* tetragonal ZnNi2Mo [P4/mmm, tetragonal]: DFT-PBEsol E_form -0.2 eV atom⁻¹